At the r²SCAN-D4//ωB97X-D3(BJ) level, the reactant complex of the gas-phase abstraction Ir(MeCp)(chd) + Cl → Ir(cyclo[C(CH2)CHCHCHCH])(chd) + HCl (doublet; chd: 1,3-cyclohexadiene) (remark: not checked against measurements) shows an enthalpy at 298 K with respect to the infinitely separated reactants of -145.9 kJ/mol. At the r²SCAN + defect scattering theory level, a Pd substitutional (Pd_Rh) in cubic rhodium metal (space group Fm-3m, cubic) shows a Δρ_0/c in the dilute limit of 0.668 μΩ cm per at.%. At the B3LYP-D4/C-PCM level, the second transition state in the aqueous cleavage of the Si-N bond of Si(NH2)2F-NHSiH3 (a cluster model of silicon nitride) by F⁻ (1 further explicit water, etchant at 1 mol/L, associative path; at this point: Si-N breaks and H transfer) shows a length of the Si–N bond to the leaving group of 2.920 Å and an absolute value of the imaginary frequency of 89 cm-1. According to vdW-DF2, butane adsorbed on bare Cu(111) (undissociated, 1.14 molecules/nm²) (remark: the same calculation in r2SCAN+rVV10 missed its lab check) has an adsorbate binding energy E_b (more negative = stronger binding) of -0.36 eV. At the DFT (r2SCAN) level, Ti_Ga + H near the interface of amorphous Al2O3 on amorphous InGaZnO4 (within non-crystalline InGaZnO4, 2.2 Å from interface no. 1) (remark: one site in one model; this method missed its lab check) shows an O-H bond length, charge state +2 of 0.984 Å, a harmonic wavenumber of the O-H stretching vibration for charge state +2 of 3340 cm-1, an anharmonic ν(O-H), q = +2 of 3033 cm-1, a harmonic O–²H stretching frequency, charge state +2 of 2431 cm-1 and an anharmonically corrected O-D stretch wavenumber for charge state +2 of 2271 cm-1. According to rev-vdW-DF2 on r²SCAN+rVV10 geometries, one Ar atom in glassy SiO2 of low density (remark: not checked against measurements; the glass is a bond-switching model; in some cells the top is approximate, as no saddle converged) has an overall permeation barrier along the optimal minimum-energy path (MEP) through the glass, referenced to the isolated gas species (5-cell median) of 0.10 eV and a median diffusion barrier over 5 cells (highest point on the lowest-barrier path through the glass, relative to the lowest-energy site) of 0.35 eV. At the r²SCAN-D4//ωB97X-D3(BJ) level, the gas-phase dissociative ionization e⁻ + Si(OH)(OMe)3 → Si(OMe)3⁺ + OH + 2 e⁻ (remark: not checked against measurements) shows a thermochemical reaction threshold ΔE(0 K) of 11.84 eV. According to HSE06-D3(BJ)//r²SCAN+rVV10, the reaction C6H11* + H2 → C6H12 + H* at a full inhibitor layer of 3-hexyne (bound by hexyne + H* → C6H11*; 2.8 per nm²) on OH-covered Cu2O(100) (5.6 bridging OH per nm²), a model for native Cu oxide (1.43 nm² supercell) (remark: r2SCAN+rVV10 missed its lab check on layers' densities and losses) has a ΔE_r for non-interacting reactants going to non-interacting products of -0.17 eV. At the ωB97M-V//ωB97X-D3(BJ) level, the gas-phase dissociation TiCp2Cl2 → TiCp2Cl + Cl (remark: not checked against measurements) shows a bond dissociation energy at 0 K of 2.96 eV. According to DFT (PBEsol), a free-standing 0.93 nm diameter [10-10] nanowire of Co (space group P63/mmc) (28 atoms per repeat, 300 K, current along the wire, by projection on atomic spheres) has a G_undercoordinated/G_total (ballistic) of 74.0 %. At the rev-vdW-DF2 level, IrHCl2 on Ir(111) (remark: some starts fell apart, so it may be short-lived) shows a net adsorbate charge (Bader partitioning of the electron density) of -0.36 e, an adsorbate-induced work function change, one adsorbate per 1.03 nm² of 0.34 eV and a maximum harmonic vibrational wavenumber of the adsorbate of 1582 cm-1. At the r²SCAN + T-matrix and Boltzmann transport level, Ge replacing Ga (Ge_Ga) in alpha-gallium(III) oxide (space group R-3c, rhombohedral) (direction-averaged, q = +1, n_def = 1e20 cm⁻³, carrier-phonon scattering not included) (remark: this method missed its lab check on dopants that give free carriers; the defect's scattering is probably a little low) shows a lattice thermal conductivity (T = 300 K, boundary mean free path Λ_b = 20 nm) of 5.87 W m⁻¹ K⁻¹, a lattice thermal conductivity (T = 300 K, boundary mean free path Λ_b = 100 nm) of 9.13 W m⁻¹ K⁻¹ and a lattice thermal conductivity (T = 300 K, boundary mean free path Λ_b = 1000 nm) of 13.5 W m⁻¹ K⁻¹. At the r²SCAN+rVV10//rev-vdW-DF2 level, the reaction H2* → 2 H* on Si-terminated HfSi(210) (axes b < c < a) (remark: not checked against measurements) shows a reaction energy E_rxn, non-interacting separate adsorbates of -0.10 eV. At the ωB97X-D3(BJ) level, gaseous MeSO3H⁺ (doublet, cation of: methanesulfonic acid) shows a Hirshfeld group spin population ρ_spin(OH) of 0.02 and a Hirshfeld spin population on each O atom that bears no H of 0.48. According to DFT (r2SCAN), an In atom (bonded to 5 O; 3.08 Å from the defect) at interstitial H (charge -1; as H on metal; nearest metals In at 1.9 Å, In at 2.0 Å, Ga at 2.6 Å, Ga at 3.1 Å and In at 3.1 Å) in amorphous In-Ga-Zn oxide (In:Ga:Zn = 2:2:1) (remark: not checked against measurements; a learned potential made the glass; usually not the lowest form at this charge; without the cell's charged background, about 0.2 eV higher per unit of positive charge; with the core hole its sign may differ) has an initial-state In 1s core-level shift (CLS) from the mean In binding energy in the defect-free film of 0.14 eV and a ΔE_B(In 1s, initial state) with respect to the same site in the defect-free cell of -0.10 eV. At the r²SCAN+rVV10 level, the ligand transfer Cl* + HCOOH → HCOO* + HCl, which hands HCOO to a top Cu atom (originally bonded to 4 Cl) on CuCl2(001) surface (1.67 nm² surface cell) (remark: this method missed its lab check on barriers; a lower magnetic state may exist; the saddle may be that of another motion) shows an E_a from the adsorbed state of 2.03 eV, a relative energy of the transition state, with the separated reactants as zero of 1.80 eV, a reverse activation energy from the adsorbed products of 1.34 eV and a maximum energy climb along the path through desorption, from any state to a later one of 2.03 eV.